Simulation summary

crystal	space group	system	functional	remark	result
C	Fd-3m, #227	N on a lattice site, charge +1	HSE06	-	isotropic on-site force constant of N 41.7 eV/Å²
GaAs	-	N interstitial, charge -1	HSE06	from a small supercell, whose images affect the defect strongly; rough, as an atom is too loosely held to be harmonic	on-site force constant of N along the softest direction 1.2 eV/Å²; intermediate principal on-site spring constant k_mid of nitrogen 20.2 eV/Å²; largest eigenvalue of the on-site force-constant matrix of N 31.5 eV/Å²
cubic BAs	-	N interstitial, charge +1	r2SCAN	rough, as an atom is too loosely held to be harmonic	on-site force constant of N along the softest direction 2.2 eV/Å²; intermediate principal on-site spring constant k_mid of nitrogen 24.4 eV/Å²; largest eigenvalue of the on-site force-constant matrix of N 48.2 eV/Å²
Si	-	N interstitial, charge +1	HSE06	from a small supercell, whose images affect the defect strongly	on-site force constant of N along the softest direction 3.7 eV/Å²; intermediate principal on-site spring constant k_mid of nitrogen 27.3 eV/Å²; largest eigenvalue of the on-site force-constant matrix of N 31.4 eV/Å²